Simulation summary

With DFT (r2SCAN), we obtain for Sr2Au2CoO2S2 in I4/mmm a lowest optical phonon at the zone centre (negative if imaginary) of -82.90 cm⁻¹. With PET-OMat-S (machine-learned potential), we obtain for rhombohedral BaPtAl2 in R3m a lowest optical phonon at the zone centre (negative if imaginary) of 55.45 cm⁻¹. Calculations on CdHg3Te4 in Pmm2 with PET-OMat-S (machine-learned potential) yield a lowest optical phonon at the zone centre (negative if imaginary) of 25.28 cm⁻¹. Calculations on rhombohedral Cd3HgSeTe3 in R3m with hybrid DFT (HSE06) yield a lowest optical phonon at the zone centre (negative if imaginary) of 22.17 cm⁻¹. Calculations on tetragonal Ba4Zn3AgGe4 in I-42m with hybrid DFT (HSE06) yield a lowest optical phonon at the zone centre (negative if imaginary) of 46.25 cm⁻¹. Calculations on rhombohedral Sn2Bi2STe4 in R3m (cell parameters taken from Ge2Bi2STe4) with r2SCAN+rVV10 yield a lowest optical phonon at the zone centre (negative if imaginary) of 31.41 cm⁻¹. With DFT-PBEsol, we obtain for monoclinic Rh10SnPb in C2/m (uniaxial [100] strain of +1%) a lowest optical phonon at the zone centre (negative if imaginary) of 77.67 cm⁻¹. Calculations on trigonal Ag3Ga3S3Te2Se in P31m (cell parameters taken from In3Ga3S3Te2Se) with rVV10 yield a lowest optical phonon at the zone centre (negative if imaginary) of -47.96 cm⁻¹.